Simulation summary

Calculations on a Sr5Si3(101) slab in I4/mcm, No. 140 (Sr-terminated, with Sr and Si beneath and, on the other side, Sr-terminated, with Si, Sr, Si, Sr and Si beneath) with DFT (r2SCAN) yield a mean surface energy of 0.75 J/m² and a mean tensile surface stress averaged over directions of 0.5 N/m. With DFT (r2SCAN), we obtain for a Fe3Al2Si3(001) slab in P-1, No. 2 (Si-terminated, with Fe beneath) a surface energy of 2.65 J/m2. With DFT (r2SCAN), we obtain for a L21 Co2MnSb(111) slab (Co-terminated, with Sb beneath) a work function of 3.92 eV. Calculations on Bi2WO4(TeO3)2 in C2/c, No. 15 with hybrid DFT (HSE06) yield a calculated layer band gap of 4.20 eV. With hybrid DFT (HSE06), we obtain for a complex of a Ga substitutional on Hf and a Si substitutional on Hf in HfZrO4 in Pc, No. 7 (ordered alloy) a binding energy (positive if they attract) (Fermi level at mid-gap) of 0.58 eV and a binding energy (positive if they attract) (between neutral defects) of 0.87 eV. With r2SCAN+rVV10 with HSE06 band edges, we obtain for a Cu interstitial defect in WO(P2O7) in C2/m, No. 12 (remark: further charges may be stable) an emission width at 300 K (electron capture at charge +2) of 0.56 eV. With DFT (r2SCAN), we obtain for a random alloy of Zn0.75Mg1.25PN3 in Cmc21 a mixing energy of 0.5 meV/atom, an interaction parameter of 0.006 eV per shared site, a density of 3.96 g/cm³ and a volume above Vegard's law of 0.0 %. With DFT (r2SCAN), we obtain for the (10-11) surface of Ba4SrGa5Sn in P-6m2 (ending in Ba (out of BaGa) over Sr (out of BaSr) and Ga3Sn and, on the other side, ending in Ba (out of BaSr) over Ga (out of BaGa) and BaGa) a mean surface energy of 0.69 J/m² and a mean tensile surface stress averaged over directions of 0.8 N/m. With r2SCAN+rVV10 with HSE06 band edges, we obtain for a missing La atom in La2MgZnTe5 in Cmc2_1, No. 36 (4a site (0, 0.11, 0), most favorable growth conditions for the defect) (remark: further charges may be stable) a formation energy with Fermi level at valence band top (charge +1) of 2.51 eV, a formation energy with Fermi level at valence band top (charge -1) of 2.59 eV, a formation energy with Fermi level at valence band top (charge -2) of 3.06 eV and a formation energy with Fermi level at valence band top (charge -3) of 3.65 eV. Calculations on a KAlTe2(101) slab in I4/mcm, No. 140 (Te-terminated, with KAl beneath) with r2SCAN+rVV10 yield a tensile surface stress averaged over directions of 0.1 N/m. With DFT (r2SCAN), we obtain for a h-BaTiO3(10-12) slab (terminated by 2 O, with a half-occupied layer of Ba4O4, Ti and O beneath) a surface energy of 1.20 J/m2. With r2SCAN+rVV10 with HSE06 band edges, we obtain for antisite Nd on the Tl sublattice in TlNdS2 in R-3m, No. 166 (remark: further charges may be stable; 4f levels left out) a transition level above valence band (+2/+1) of 2.06 eV, a transition level below conduction band (+2/+1) of 0.09 eV, a transition level above valence band (+1/0) of 2.13 eV and a transition level below conduction band (+1/0) of 0.02 eV. Calculations on the (11-1) surface of Cu2HgSnSe3S in Cm (ending in half a plane of Hg over S and, on the other side, ending in half a plane of Hg over Se) with DFT (r2SCAN) yield a mean surface energy of 0.39 J/m² and a mean tensile surface stress averaged over directions of -0.2 N/m. With DFT (r2SCAN), we obtain for a neutral missing Al atom in SrAlGe in P-6m2, No. 187 (aluminum chemical potential at its upper limit) a formation energy of 0.44 eV. With DFT (r2SCAN), we obtain for a neutral Cr vacancy in ScCrC2 in P63/mmc (Cr-rich) a formation energy of 1.57 eV. With hybrid DFT (HSE06), we obtain for a Sn substitutional on Ta in anosovite-type Ta3N5 (crystallographic site 8f, atomic coordinates (0, 0.13, 0.56)) a transition level above valence band (+3/+2) of 0.45 eV, a transition level below conduction band (+3/+2) of 1.79 eV, a transition level above valence band (+2/-1) of 0.51 eV and a transition level below conduction band (+2/-1) of 1.72 eV. With DFT (r2SCAN), we obtain for Ca on Hf's site next to Y on Hf's site in monoclinic HfO2 in P21/c (remark: the host may rearrange around Ca_Hf–Y_Hf(0); the host may rearrange around Ca_Hf–Y_Hf(-1)) a transition level above valence band (0/-1) of 0.13 eV. Calculations on a neutral missing Si atom in orthorhombic BeSiN2 in Pna2_1, No. 33 (silicon chemical potential at its upper limit) with DFT (r2SCAN) yield a unrelaxed formation energy of 11.81 eV and a change of net moment of 0.0 μB. With r2SCAN with HSE06 band edges, we obtain for S vacancy in Y2ScInS6 in R3 (site 9b at 0.04 0.68 0.27, in the growth that favours it most) (remark: further charges may be stable) a formation energy with Fermi level at valence band top (charge +2) of -1.41 eV and a formation energy with Fermi level at valence band top (charge 0) of 1.76 eV. With hybrid DFT (HSE06), we obtain for the (021) surface of LaI3 in Cmcm (ending in I over La, from the bulk band edges) an electron affinity of 4.00 eV. Calculations on a MnSeO3(011) slab in P2_1/c, No. 14 (O-terminated, with Mn and SeO2 beneath, from the bulk band edges) with hybrid DFT (HSE06) yield an ionization potential of 6.32 eV. With DD-RSH-CAM, we obtain for a H interstitial defect in α-BaHf(PO4)2 (remark: further charges may be stable) a transition level above valence band (+1/-1) of 6.28 eV and a transition level below conduction band (+1/-1) of 3.07 eV. With DFT (r2SCAN), we obtain for a PtS(101) slab in P4_2/m, No. 84 (Pt-terminated, with 2 S beneath) an outer atoms move out from slab middle (Pt) of -0.29 Å. Calculations on a Be substitutional on B in B2O3-II (at the chemical potential limit most favorable to the defect) with r2SCAN with HSE06 band edges yield a formation energy with Fermi level at valence band top (charge 0) of 2.14 eV and a formation energy with Fermi level at valence band top (charge -1) of 3.84 eV.